{"formula": "BiAuO2", "sg": "Cmcm", "xc": "r2SCANh", "cell volume per atom [A^3/atom]": 17.9}